First-principles data

Calculations on AlAs (F-43m) with O on 6.25% of the As sites (1.4×10²¹ cm⁻³) (periodic array of neutral dopants, at the undoped r2SCAN lattice, site symmetry 3m, no spin-orbit coupling) with TASK on r2SCAN geometries (remark: not checked against measurements) yield a shift upon doping of the lowest component of the split minority-spin CBM of -0.446 eV, a spectral weight of the lowest component of the split conduction band minimum in the minority-spin channel of 15 %, an energy shift on doping of the second-lowest component of the split conduction band minimum in the minority-spin channel of 0.052 eV, a spectral weight of the second-lowest CBM-derived level (minority spin) of 64 %, a minority-spin shift of the third-lowest conduction-band-edge sublevel upon doping of 0.614 eV and a SW of the third-lowest conduction-band-edge sublevel, minority spin of 16 %.
Calculations on Si replacing In paired with an O interstitial (Si_In–Oᵢ) in bixbyite In₂O₃ (space group Ia3̄, cubic) (charge +1, C1 symmetry, local vibrational mode: the 4th highest of 5 found about its light atoms) with r2SCAN yield a modal KE fraction (O neighbour, 1.76 Å from defect Si) of 0.38, a fraction of the mode's kinetic energy localized on the defect's Si atom of 0.18, a fraction of the mode's kinetic energy localized on the defect's O atom of 0.12, a mode kinetic energy fraction on O at 1.47 Å from the defect's O of 0.10, a modal KE fraction (O neighbour, 1.72 Å from defect Si) of 0.04 and a modal KE fraction (O neighbour, 1.93 Å from defect Si) of 0.04.
Calculations on the reaction Ir(C2H4)(Cp)* → Ir(C2H4)* + (Cp)* on Ir(111) with r2SCAN+rVV10//rev-vdW-DF2 (remark: the same calculation in rev-vdW-DF2 missed its lab check; an adsorbate's ring lies on the surface, and has nearly left its metal) yield an activation barrier relative to the adsorbed reactant of 0.38 eV.
With HSE06, we obtain for N in an interstitial position (Nᵢ) in zinc oxide (ZnO) (charge +1, 2 unpaired electrons) (remark: from a small supercell, whose images affect the defect strongly) a nearest-neighbor N–O distance of 1.25 Å, a spring constant for stretching between nitrogen and the closest oxygen atom of 64.0 eV/Å², a distance between N and its 2 nearest Zn neighbours of 2.06 Å and a spring constant along the N–Zn axis for each of the 2 nearest Zn atoms of 3.9 eV/Å².
Calculations on a surface O atom (bonded to 2 Hf, and to Zr of the adsorbate; 0.1 Å above the adsorbate-free surface's top heavy atom) beside intact adsorbed ZrCp(NMe2)3 on bare monoclinic HfO2(-111) (coverage 0.76 per nm²) with HSE06 ΔSCF on r2SCAN+rVV10 geometries (remark: its lab check passed, but had no case like this) yield an O 1s binding energy (referenced to the vacuum level of the adsorbate-free surface, calibrated to one measured line) of 534.73 eV and an oxygen 1s core-electron binding energy shift (ΔCEBE) from the same level in the substrate of -0.75 eV.
Calculations on gaseous As(NH2)(NHtBu)2 (name: aminobis(tert-butylamino)arsine) with binary-encounter-Bethe (BEB) theory on Hartree-Fock orbitals with an ωB97M-V threshold (remark: not checked against measurements) yield a Maxwell-averaged electron ionisation rate coefficient ⟨σv⟩ at Te = 2 eV of 8.8e-16 m³/s, a Maxwell-averaged electron ionisation rate coefficient ⟨σv⟩ at Te = 3 eV of 6.1e-15 m³/s, a Maxwell-averaged electron ionisation rate coefficient ⟨σv⟩ at Te = 5 eV of 3.9e-14 m³/s and a Maxwell-averaged electron ionisation rate coefficient ⟨σv⟩ at Te = 10 eV of 2.1e-13 m³/s.
Calculations on one Ne atom in non-crystalline Y₂Si₂O₇ (at one cell's bottleneck, in a ring of 2 Y, 2 Si and 4 O atoms, centred 1.51 Å from the nearest atom of the undisturbed glass, closest contact Ne to O 2.22 Å) with PBE0-D3(BJ) on r2SCAN+rVV10 geometries (remark: not checked against measurements; a learned potential made the glass; bonds of the glass change) yield an energy barrier for permeation from the gas phase to the highest saddle point on the most favourable path through the glass of 2.06 eV and a diffusion barrier (highest point on the lowest-barrier path through the glass, relative to the lowest-energy site) of 1.95 eV.
With ωB97M-V//r2SCAN+rVV10 with a CCSD(T) cluster correction, we obtain for the reaction O-H* + O-TiI3* → (O)2TiI2* + HI (later ligand exchange; following O-H* + TiI4 → O-TiI3* + HI; the grafted Ti is bonded to one O and one OH of the surface) on a-SiO₂ with 4.1 OH/nm² (1.45 nm² cell) (remark: not checked against measurements; one patch of a glass that a learned potential made) a reaction energy with products at infinite separation of 0.39 eV, a surface reaction energy excluding product desorption of 0.13 eV and a product desorption energy of 0.25 eV.
Calculations on η2-CuAl(001) (Al/Cu-terminated, axes b < c < a) with a NH adlayer (1.23 nm² cell) with RPBE//rev-vdW-DF2 (remark: not checked against measurements; the surface itself rearranges) yield a mean energy of formation per adsorbate from NH₃(g) and H₂(g) at 8.1 per nm² of -0.25 eV and a mean energy of formation per adsorbate from NH₃(g) and H₂(g) at 9.7 per nm² of -0.21 eV.
Calculations on O-vacancy defect near the interface of an amorphous La₂O₃ film on amorphous SiO₂ (6.1 Å into the amorphous La2O3 from interface 1, total charge +2, reaction: H in the O vacancy + H on a nearby anion → the vacancy + H2) with HSE06 (remark: one path at one site in one model; not checked against measurements) yield a forward barrier height of 1.20 eV.
With LAK on r2SCAN geometries, we obtain for an O atom (bonded to 4 In; to 3 In without the defect; 3.73 Å from the defect) at two interstitial H from a split H2 (charge 0; as one H on metal and a hydroxyl; the metals nearest to either H are In at 1.9 Å, In at 2.0 Å, In at 2.5 Å, In at 2.6 Å and In at 2.7 Å) in In-Ga-Zn oxide (amorphous, 10:1:1 metal atomic ratio) (remark: such values missed their lab check; a learned potential made the glass) a ¹⁷O QCC (C_Q) of 3.19 MHz.
Calculations on an ordered monolayer of the amine C18H39N (R-NH2 → RNH2*, R = octadecyl) on (111) face of bare gold (3.92 molecules per nm², 2 per cell) with optB88-vdW on rev-vdW-DF2 geometries (remark: not checked against measurements; noisy by about 0.05 eV; without the herringbone reconstruction) yield a work function of the bare surface of 5.51 eV.
Calculations on O_i near the Al₂O₃/GaN(0001) interface (5.1 Å into the amorphous Al2O3 from interface 2, the N face, (000-1), of GaN against Al2O3, bonded to 2 Al + 1 O at charge 0, bonded to 3 Al at charge -2) with HSE06 (remark: one site in one model; this method missed its lab check) yield a (0/-2) charge transition level above the VBM of GaN of 1.24 eV, a depth of the (0/-2) level below the GaN conduction band minimum of 1.97 eV, a 0/-2 trap level above the valence band edge of amorphous Al₂O₃ of 2.14 eV and a trap depth below the conduction band of amorphous Al₂O₃, 0/-2 transition of 3.30 eV.
With HSE06, we obtain for tin on the gallium site near the interface of a-HfO₂ on a-InGa₃Zn₂O₈ (1.4 Å into the amorphous InGa3Zn2O8 from interface 1, at a site bonded to 5 O, Fermi level at the VBM of amorphous InGa3Zn2O8, against grey Sn and α-Ga) (remark: one site in one model; includes a wider rearrangement of the stack; a lower state of another sort isn't counted; not converged with the cell's size; a hybrid's energy for a metal is a doubtful reference; not checked against measurements) an E_form(q = +1) of -1.91 eV.
Calculations on an O atom (bonded to 2 In and 2 Zn; 3.37 Å from the defect) at an O vacancy holding one H (charge -1; as H on metal; the missing O was bonded to 1 In, 1 Ga and 1 Zn; nearest metals Zn at 1.5 Å, In at 2.1 Å, Ga at 2.5 Å, Zn at 3.3 Å and Zn at 3.4 Å) in In-Ga-Zn oxide (amorphous, 5:1:3 metal atomic ratio) with HSE06 on r2SCAN geometries (remark: such values missed their lab check; a learned potential made the glass; it may ionize in a larger cell; metals trap two of the electrons, and in HSE06 such forms are almost never as stable as charge +1; the sign means little, as η is near 1) yield a ¹⁷O QCC (C_Q) of -1.93 MHz.
Calculations on a free-standing ZrO₂ slab (parent phase: antipolar orthorhombic Pbca, orientation: (211), cation layers: 5) (indexed on a 10.1 × 5.3 × 5.1 Å cell, with 3 HF taken up on each face per 91 Å² cell) with r2SCAN+rVV10 (remark: not checked against measurements) yield a bond length averaged over surface fluorine atoms attached to 1 cation of 2.02 Å, an average atoms-in-molecules (AIM) charge per surface F atom bonded to 1 cation of -0.76 e, a mean cation–F bond length for 2-coordinate F at the surface of 2.20 Å, a mean Bader charge qB of μ_2-F at the surface of -0.78 e, a mean cation–O bond length for 3-coordinate O at the surface of 2.15 Å and a mean Bader charge qB of μ_3-O at the surface of -1.31 e.
Calculations on an O atom (bonded to 1 Ga and 3 Zn; to 1 Ga and 2 Zn without the defect; 2.97 Å from the defect) at an O vacancy (charge 0; the missing O was bonded to 1 Ga and 2 Zn; nearest metals Zn at 1.3 Å, Ga at 1.6 Å, Zn at 1.7 Å, Zn at 3.4 Å and Ga at 3.5 Å) in amorphous Ga-Zn oxide (Ga:Zn = 1:2) with LAK on r2SCAN geometries (remark: such values missed their lab check; a learned potential made the glass) yield a ¹⁷O QCC (C_Q) of -3.12 MHz.
Calculations on Si0.5Ge0.5(100)-(2×1), with one H on each dimer atom, after adsorbing 19.6 O per nm² (1.23 nm² cell) with r2SCAN+rVV10 (remark: a rebuilt layer, which a real surface needn't reach; one random arrangement of the alloy; this method missed its lab check on level shifts) yield a vacuum-referenced CBM projected on the upper half of the slab of -4.12 eV.
With HSE06 on r2SCAN geometries, we obtain for an O atom (neighbours Ga at 1.89 Å (which has 5 O), Ga at 1.90 Å (3 O), In at 2.16 Å (6 O), Zn at 2.32 Å (5 O); 3.0 Å from the defect) at an O vacancy with one H 2.3 Å away (charge 0; as H on metal; the missing O was bonded to 1 Ga and 2 Zn; the metals nearest to the vacant site are Ga at 1.7 Å, Zn at 1.8 Å, Zn at 2.2 Å, Zn at 2.6 Å and Ga at 3.2 Å) in In-Ga-Zn oxide (amorphous, 1:3:6 metal atomic ratio) (remark: not checked against measurements; a learned potential made the glass; this form is never the stable one in HSE06) a ¹⁷O isotropic hyperfine coupling constant of -39.7 MHz, a principal ¹⁷O hyperfine coupling constant of smallest magnitude of -32.7 MHz, an intermediate-magnitude principal value of the ¹⁷O hyperfine tensor of -32.9 MHz and a largest-magnitude ¹⁷O A-tensor principal component of -53.4 MHz.
With B3LYP-D4/C-PCM, we obtain for the second intermediate in the aqueous cleavage of the Si-Si bond of SiH(OSiH3)2-SiH3 (a cluster model of silicon's native oxide) by NH2O⁻ (3 further explicit waters, etchant at 1 mol/L, associative path; at this point: with the bond broken and a new group on the center) a Si-Si bond distance (bond to the leaving group) of 4.334 Å.
With r2SCAN with a full core hole, we obtain for an O atom (neighbours Ga at 1.88 Å (which has 4 O), Ga at 1.96 Å (4 O), Zn at 2.15 Å (3 O), In at 2.16 Å (5 O); 2.33 Å from the defect) at an O vacancy (charge 0; the missing O was bonded to 2 In, 1 Ga and 1 Zn; nearest metals Zn at 1.7 Å, Ga at 2.0 Å, In at 2.4 Å, In at 2.6 Å and Ga at 3.2 Å) in In-Ga-Zn oxide (amorphous, 4:1:1 metal atomic ratio) (1 eV broadening, energy scale calibrated to ZnO's measured peak) (remark: not checked against measurements; a learned potential made the glass) an oxygen K-edge photoabsorption cross section at peak 1 of 3 of 1.09 Mb, an O K-edge XANES peak height (absolute cross section, 2nd of 3 peaks) of 0.95 Mb and an oxygen K-edge X-ray absorption cross section at peak 3 of 3 of 0.33 Mb.
Calculations on Hf replacing Al (Hf_Al) in hexagonal vanadium aluminum carbide (V₂AlC) (space group P6₃/mmc, hexagonal) with r2SCAN (remark: not checked against measurements) yield a dissolution energy of Hf with elemental bulk Hf and Al as reference states of 0.92 eV.
With r2SCAN+rVV10, we obtain for a 2-atom palladium nucleus on the clean GaAs(110) surface (lowest heaped or upright form) a minimum Pd-Pd interatomic distance in the cluster of 2.64 Å, a shortest adsorbate–As(surface) distance of 2.36 Å, an overall charge state of the cluster from Bader charge analysis of -0.42 e, a Σm_Hirshfeld over the cluster atoms (spin only) of 0.0 Bohr magnetons and a cluster–support adhesion energy, E_adh (gas-phase cluster fixed in the adsorbed geometry as reference, positive for binding) of 5.51 eV.
With rev-vdW-DF2, we obtain for the reaction Al(C2H5)Cl2* → Al(C2H5)Cl* + Cl* on Al-terminated Ni2Al3(10-11) (remark: this method puts whole depositions too far uphill) a ΔE_rxn (species adsorbed separately) of 0.16 eV.